Task: estimate the r2SCAN on HSE06 geometries result for Ru substituting for Ti in rutile TiO2 (charge +1, spin 3/2, about D2h symmetry, nucleus: Ti with 6 O at 1.93 to 2.02 Å, 3.59 Å from the atom with the most spin, mean of 4 alike) (remark: hardly checked against measurements for such a metal; in a test radical the isotropic part was over 25% off the all-electron value).
Answer: isotropic hyperfine parameter a for ⁴⁷Ti -0.91 MHz and A_dip(⁴⁷Ti) (A∥ = A_iso + 2A_dip) -0.18 MHz

Task: estimate the r2SCAN+rVV10 result for a surface O atom (bonded to H and Al, and to Mo of the adsorbate; 0.6 Å below the adsorbate-free surface's top heavy atom) beside reacted Mo(NtBu)2(NMe2)2 (turned into C12H31MoN4 (with H from the slab, on O)) on am-Al2O3 with a surface OH concentration of 7.2 per nm² (adsorption density 0.45 nm⁻²) (remark: one small patch, and a learned potential made the glass; the surface is metastable, as it has a lower form; other products may be lower).
Answer: bonded O–H distance 0.96 angstrom, bonded O–Al distance 1.89 angstrom and substrate–adsorbate bond distance d(O–Mo) 2.16 angstrom

Q: What does DFT (r2SCAN) give for an added oxygen atom in amorphous Hf41Si11N48 (in one simulation cell, at the energetically most favorable site, 2.05, 2.05 and 2.18 Å from neighboring Hf atoms) (remark: a most stable site has a host atom moved to another place, and a lower one may have been missed; a learned potential made the glass)?
A: The Bader charge on O is -1.35 e, the approximate partial volume of O is -2.6 Å^3 and the maximum host-atom displacement d_max (found for nitrogen) is 3.12 angstrom.

Task: estimate the DFT (r2SCAN) result for Ga substituting for Zr adjacent to Al substituting for Zr in m-ZrO2 (q = 0).
Answer: QTAIM charge of a single O atom 0.6 Å away from the defect centre -0.79 e, QTAIM charge of a single O atom 1.1 Å away from the defect centre -0.77 e, O QTAIM charge (single atom, 2.5 Å from the defect centre, lower-valued of 2 site types there) -1.43 e, O QTAIM charge (single atom, 2.5 Å from the defect centre, higher-valued of 2 site types there) -1.30 e, average Bader charge of 2 O atoms 3.0 Å from the defect center (lower-valued of 2 types at that distance) -1.40 e and O QTAIM charge (single atom, 3.0 Å from the defect centre, higher-valued of 2 site types there) -1.30 e

Q: What does hybrid DFT (HSE06) give for Co substituting for Hf in Hf1 O4 Zr1 (P-1) (alloy with ordered site occupancies) (remark: this method missed its lab check on levels)?
A: The 300 K emission peak width (FWHM) for capture of a CBM electron by the -1 charge state is 0.68 eV.

Task: estimate the PBEsol on HSE06 geometries result for Mg substituting for Hf adjacent to C substituting for O in baddeleyite-type HfO2 (charge 0, spin 1, on the O site with 3 Hf at a mean 2.08 Å, about C1 symmetry, nucleus: O with 4 Hf at 2.10 to 2.28 Å, 2.59 Å from the atom with the most spin) (remark: the ground state is unsure).
Answer: ¹⁷O isotropic hyperfine coupling constant -12.2 MHz, A_dip(¹⁷O) (A∥ = A_iso + 2A_dip) -3.22 MHz, e²qQ/h for ¹⁷O -0.91 MHz and Voronoi spin population of the atom 0.050 electrons

Task: estimate the PBEsol on rescaled r2SCAN geometries result for cleavage along a (0001) plane doped with Te at Ru sites in hexagonal Ru (P6_3/mmc) (Te coverage 3.95 atoms nm⁻² or 1 per 4 primitive 1×1 cells, no net cell charge, cleavage through a 2.13 Å interlayer gap) (remark: the same calculation in r2SCAN missed its lab check).
Answer: change in relaxed work of separation per Te atom (bulk-to-surface segregation energy, negative if embrittling) -2.78 eV and relative change in relaxed work of separation with respect to the pure crystal -29.0 %

Task: estimate the rev-vdW-DF2//r2SCAN+rVV10 result for the reaction HF(g) → F(surface) + 1/2 H2(g) on bare GaAs(110) following fluorine adsorption, 3.0 × 10¹⁴ cm⁻² F added (periodic surface cell, 1.35 nm² in area) (remark: r2SCAN+rVV10 missed its lab check on metals; a rebuilt layer, which a real surface needn't reach).
Answer: mean ΔE_rxn from zero up to this coverage -0.73 eV

Task: estimate the rev-vdW-DF2 result for SiH4(ads) → SiH3(ads) + H(ads) on acetylacetonate-covered Ir(211) (1.6 ligands/nm²) (1.82 nm² cell, acac: acetylacetonate) (remark: not checked against measurements; the layer rearranges into a lower form than its reference; it may split as it lands; a bond is so stretched that an adsorbate may be little more than its pieces; the layer rearranges into a higher form than its reference, and a lower one may exist; an adsorbed state may be short-lived; the layer has a lower arrangement that the search missed; the search may have missed a lower arrangement of the layer).
Answer: reaction energy relative to isolated adsorbed species, without coadsorbate interactions -2.63 eV

Task: estimate the PBEsol ΔSCF on HSE06 geometries result for a Ga atom (bonded to 4 O at 1.79 to 1.88 Å; 3.1 Å from the defect's centre; 0.3 Å into the amorphous InGaZnO4 from the interface) at an O vacancy with added H (charge +3; 2.1 Å into the amorphous InGaZnO4 from the interface) in a stack of bilayer of a-Al2O3 on top of a-InGaZnO4 (remark: atoms' shifts narrowly missed their lab check; one small model of the interface; includes a wider rearrangement of the stack; an unsure alignment; atoms move off their sites; the passivant doesn't stay bonded at the defect).
Answer: Ga 2p core-level shift relative to the same atom in the defect-free structure 0.57 eV, Ga 2p core-level shift in the initial-state approximation, with respect to the same atom in the absence of the defect 0.49 eV and ΔE_B^final(Ga 2p), screening term only, vs. the same atom without the defect 0.08 eV

Task: estimate the r2SCAN+rVV10 result for a surface Ga atom (bonded to 3 O, and to C of the adsorbate; 0.1 Å above the adsorbate-free surface's top heavy atom) beside reacted GaMe3 (split into C2H6Ga (on O) and CH3 (on Ga)) on adsorbate-free β-Ga2O3(010) (adsorption density 0.73 nm⁻²) (remark: the surface is metastable, as it has a lower form; other products may be lower).
Answer: shortest Ga–O bond length 1.87 angstrom, max. Ga-O bond distance 1.91 angstrom and substrate–adsorbate bond distance d(Ga–C) 1.95 angstrom

Task: estimate the DFT (r2SCAN) result for C substituting for Si close to the interface between Al2O3 and 4H-SiC(0001) (interface 1: Al2O3 on the (0001) Si-polar face of 4H-SiC, site 4.2 Å into the 4H-SiC, 4 C neighbours) (remark: one site in one model; shallow levels aren't counted).
Answer: stable net charge throughout the forbidden gap of the 4H polytype of SiC 0.00 e

Task: estimate the optB88-vdW on rev-vdW-DF2 geometries result for an ordered monolayer of the carboxylic acid C19H38O2 (R-COOH → RCOO* + H*, R = octadecyl, H* on a surface anion) on bare hexagonal La2O3(0001) (2.99 molecules per nm², 2 per cell) (remark: not checked against measurements; includes a rearrangement of the surface).
Answer: ΔE_rxn per molecule (vs uncoated surface + gas, negative if favourable) -3.99 eV

Q: What does DD-PBE0 on HSE06 geometries give for N on O's site next to W on In's site in InGaZnO4 (P2/m) (Ga and Zn ordered in rows, charge +1, spin 1/2, on the In site with 6 O at a mean 2.19 Å and the O site with 1 Ga and 3 In at a mean 2.15 Å, about Cs symmetry, nucleus: Zn with 4 O at 1.96 to 2.02 Å, 3.64 Å from the atom with the most spin, mean of 2 alike) (remark: sensitive to the k-mesh)?
A: The quadrupole coupling constant of ⁶⁷Zn is 5.76 MHz and the Voronoi spin population of the atom is 0.001 electrons.

Task: estimate the DFT (r2SCAN) result for an O atom (bonded to 3 In and 1 Zn; 2.93 Å from the defect) at an O vacancy holding two H (charge +2; as one H on metal and a hydroxyl; the missing O was bonded to 2 In and 2 Zn; nearest metals Zn at 1.9 Å, In at 2.1 Å, Zn at 2.6 Å, In at 3.0 Å and In at 3.6 Å) in In-Zn-O in the amorphous phase (In:Zn at. ratio 1:1) (remark: not checked against measurements; a learned potential made the glass; without the cell's charged background, about 0.2 eV higher per unit of positive charge; with the core hole its sign may differ).
Answer: O 1s XPS binding energy shift (initial-state approximation) referenced to the mean of all O sites in the defect-free film -0.03 eV and initial-state contribution to the O 1s binding energy shift, referenced to the same atom with no defect present -0.01 eV

Task: estimate the r2SCAN+rVV10 result for the reaction N-H* + V(NMe2)4 → N-V(NMe2)3* + HNMe2 (first ligand exchange) on β-phase Si3N4(0001) with surface group densities of 6.0 nm⁻² (NH2) and 6.0 nm⁻² (NH) (slab model with a 1.50 nm² lateral cell).
Answer: Bader charge on the reacting H atom in the transition state 0.48 e and Bader charge on the reacting V atom in the transition state 1.91 e

Q: What does HSE06 on r2SCAN geometries give for an O atom (bonded to 2 Ga and 1 Zn; 3.12 Å from the defect) at an O vacancy with one H 2.2 Å away (charge -1; as H on metal; the missing O was bonded to 1 Ga and 3 Zn; the metals nearest to the vacant site are Ga at 1.5 Å, Zn at 1.7 Å, Zn at 1.8 Å, Zn at 2.0 Å and Ga at 3.3 Å) in Ga-Zn-O in the amorphous phase (Ga:Zn at. ratio 1:1) (remark: such values missed their lab check; a learned potential made the glass; metals trap two of the electrons)?
A: The ¹⁷O quadrupole coupling C_Q (eQV_zz/h) is 6.27 MHz.

Task: estimate the r2SCAN+rVV10 result for the band of the O-H stretch of hydrogen-bonded OH bonded to Si (one mode per cell) at the reacting site after the step O-H* + Hf(MeCp)2Me(OMe) → O-Hf(MeCp)Me(OMe)* + MeCpH on alpha-cristobalite SiO2 (101) surface carrying 4.9 × 10¹⁴ single silanols/cm² (computational cell 1.6 nm² in area) (remark: such values missed their lab check in r2SCAN+rVV10; the product may have lower forms).
Answer: harm. freq. 3255 cm-1 and harmonic frequency with H replaced by D 2378 cm-1

Task: estimate the transition-state theory with Eckart tunneling on ωB97M-V//ωB97X-D3(BJ) result for the gas-phase conversion of MoOCl4 to MoO(PH2)Cl3 via protonolysis by PH3 with release of HCl (remark: this method missed its lab check on rates).
Answer: decadic logarithm of the reaction rate constant in cm³ per molecule per second at 100 °C in the high-pressure limit -22.2, decadic logarithm of the reaction rate constant in cm³ per molecule per second at 200 °C in the high-pressure limit -20.4, decadic logarithm of the reaction rate constant in cm³ per molecule per second at 300 °C in the high-pressure limit -19.2 and decadic logarithm of the reaction rate constant in cm³ per molecule per second at 400 °C in the high-pressure limit -18.2

Q: What does PBEsol ΔSCF on r2SCAN geometries give for an O atom (bonded to 2 Hf at 1.97 to 2.12 Å and 1 La at 2.25 Å; bonded to the added La; 4.4 Å into the monoclinic HfO2(010) from the electrode's outer plane) at La on Hf's site (2.8 Å into the monoclinic HfO2(010) from the electrode's outer plane) in a stack of MIM structure with a monoclinic HfO2(010) dielectric, TiN(001) electrodes and 3.7 × 10¹⁴ cm⁻² of excess O (remark: atoms' shifts narrowly missed their lab check; one small model of the interface; the shift's zero is unsure by a few tenths of an eV)?
A: The oxygen 1s core-electron binding energy relative to its average between 3 and 5.5 Å from the metal in defect-free monoclinic HfO2(010) is -0.75 eV, the initial-state term of ΔE_B(O 1s) relative to the mean E_B at 3–5.5 Å from the metal in defect-free monoclinic HfO2(010) is -0.73 eV and the final-state relaxation contribution to the O 1s binding energy shift relative to the average for atoms 3 to 5.5 Å from the metal in pristine monoclinic HfO2(010) is -0.02 eV.

Q: What does r2SCAN+rVV10 on rev-vdW-DF2 geometries give for an ordered monolayer of the alkyne C14H26 (R-C≡CH → RCC* + ½ H2, R = dodecyl) on (111) face of bare gold (packing density 4.58 molecules/nm², 1 per supercell) (remark: this kind of calculation missed its lab check; such changes were mostly too negative; without the herringbone reconstruction)?
A: The work function shift ΔΦ on coating is -2.18 eV.

Task: estimate the r2SCAN+rVV10 result for the band of the rock of CH3 bonded to C (4 modes per cell) at the reacting site after the step Ru(dmbd)(CO)3 → Ru(dmbd)(CO)2* + CO* (dmbd = 2,3-dimethylbutadiene) on clean (110) surface of molybdenum (computational cell 1.1 nm² in area) (remark: such values missed their lab check in r2SCAN+rVV10; the product may have lower forms).
Answer: lowest harmonic normal-mode frequency within the band 1000 cm-1 and highest harmonic normal-mode frequency within the band 1044 cm-1

Task: estimate the DFT (r2SCAN) result for orthorhombic Pd1 Si1 (Pnma) (MnP structure with b < a < c, under uniaxial tensile stress in the [100] direction) (remark: this method missed its lab check; in r2SCAN an instability sets in before the peak).
Answer: ideal tensile strength σ_ideal at the first Cauchy stress maximum 14.7 GPa and ideal strength normalized by Young's modulus 0.083

Task: estimate the DFT (r2SCAN) result for an O atom (bonded to 2 In and 2 Zn; 3.06 Å from the defect) at an O vacancy (charge +2; the missing O was bonded to 4 Zn; nearest metals Zn at 1.9 Å, Zn at 2.1 Å, Zn at 2.4 Å, Zn at 2.9 Å and Zn at 2.9 Å) in In-Zn-O in the amorphous phase (In:Zn at. ratio 1:3) (remark: not checked against measurements; a learned potential made the glass; without the cell's charged background, about 0.2 eV higher per unit of positive charge; with the core hole its sign may differ).
Answer: O 1s XPS binding energy shift (initial-state approximation) referenced to the mean of all O sites in the defect-free film 0.48 eV and initial-state contribution to the O 1s binding energy shift, referenced to the same atom with no defect present 0.24 eV

Task: estimate the r2SCAN+rVV10 result for a Ta atom (in H7N3Ta; bonded to 3 N, and to 2 N of the surface) of the adsorbed product of the step N-H* + N-Ta(NH2)4* → (N)2Ta(NH2)3* + NH3 (earlier: TaCl5 binds at N-H and loses Cl as HCl, then NH3 replaces the grafted group's Cl with NH2, releasing HCl (four times)) on AlN(10-10) fully covered with Al-NH2 and N-H groups (one NH2 per top Al, one H per top N) (adsorption density 1.08 nm⁻²) (remark: one NH2 had gained or lost an atom beforehand, which the equation doesn't show; the product may have lower forms).
Answer: shortest Ta–N bond length 2.02 angstrom, max. Ta-N bond distance 2.59 angstrom, shortest adsorbate–surface Ta–N distance 1.80 angstrom, distance from Ta to the farthest surface N atom bonded to it 1.98 angstrom and vertical distance above the highest heavy atom of the adsorbate-free surface 1.2 angstrom

Task: estimate the hybrid DFT (HSE06) result for Si on O's site in rhombohedral LaAlO3 (R-3c) (remark: a further charge may be stable).
Answer: most positive thermodynamically stable charge state 6 e and q_min (lowest stable charge state) -2 e

Task: estimate the HISS result for an In vacancy near the interface of HfO2 on an In-terminated InAs(001) surface (1.0 Å into the InAs from interface 2, the lower cation-terminated (001) face of InAs against HfO2, at a site bonded to 2 As + 2 O, Fermi level at the VBM of InAs, against tetragonal In) (remark: one site in one model; includes a wider rearrangement of the stack; a hybrid's energy for a metal is a doubtful reference; not checked against measurements).
Answer: ΔH_f (q = -2) 5.13 eV and ΔH_f (q = -3) 5.96 eV

Q: What does r2SCAN + T-matrix and Boltzmann transport give for Ru substituting for Si in 4H-SiC (4H polytype, hexagonal Si site, charge state +1, 1 unpaired electron, free-carrier scattering neglected, defect concentration 1×10²⁰ cm⁻³, T = 300 K, RTA) (remark: this method missed its lab check on dopants that give free carriers; the defect's scattering is probably a little low; leaves out scattering by the defect's spin or reorientation; rough, as its electronic state depends on the k-points; sensitive to a small gap between the defect's levels)?
A: The upper cutoff frequency for 50% of the cumulative phonon thermal conductivity is 2.6 THz and the phonon mean free path at 50% cumulative thermal conductivity is 1300 nm.

Task: estimate the HSE06 on r2SCAN geometries result for an In atom (with a share of the trapped electrons; neighbours O at 2.08, 2.16 and 2.24 Å; nearest metal Zn at 2.68 Å; 1.25 Å from the defect) at an O vacancy (charge 0; the missing O was bonded to 2 In and 2 Zn; nearest metals In at 1.2 Å, Zn at 2.0 Å, In at 2.5 Å, Zn at 2.7 Å and Zn at 3.6 Å) in In-Zn-O in the amorphous phase (In:Zn at. ratio 1:5) (remark: such values missed their lab check, which had only other elements; a learned potential made the glass).
Answer: C_Q(¹¹⁵In) 283 MHz and EFG tensor asymmetry 0.83

Q: What does hybrid DFT (HSE06) give for Cr diffusing interstitially in fluorite CaF2 (path: the lowest for long-range travel, charge +1) (remark: depends on the cell's size; the supercell may bias an open shell's anisotropy; not checked against measurements)?
A: The minimum ∂E_m/∂ε_biax over orientations, (001) plane, tensile strain positive is -127 meV/%, the maximum ∂E_m/∂ε_biax over orientations, (001) plane, tensile strain positive is -92 meV/%, the (∂E_m/∂ε)_min over orientations, uniaxial stress along [110], tension positive is -127 meV/% and the (∂E_m/∂ε)_max over orientations, uniaxial stress along [110], tension positive is 80 meV/%.

Q: What does rev-vdW-DF2 give for a 5-atom Cu cluster on the bare α-MoO3(010) surface (lowest-energy structure found, unreacted with the surface) (remark: the same calculation in r2SCAN+rVV10 missed its lab check; may include a change of the surface itself; includes a change of depth between the clusters)?
A: The detachment energy of one atom to an isolated adatom is -0.70 eV and the dissociation energy into adsorbed 3-atom and 2-atom clusters is -0.24 eV.

Q: What does DFT (r2SCAN) give for an In atom (bonded to 6 O; 3.44 Å from the defect) at interstitial H (charge +1; as a hydroxyl; nearest metals In at 2.4 Å, In at 2.4 Å, In at 3.0 Å, Ga at 3.1 Å and Ga at 3.1 Å) in In-Ga-O in the amorphous phase (In:Ga at. ratio 2:1) (remark: not checked against measurements; a learned potential made the glass; without the cell's charged background, about 0.2 eV higher per unit of positive charge; with the core hole its sign may differ)?
A: The In 1s XPS binding energy shift (initial-state approximation) referenced to the mean of all In sites in the defect-free film is -0.24 eV and the initial-state contribution to the In 1s binding energy shift, referenced to the same atom with no defect present is -0.12 eV.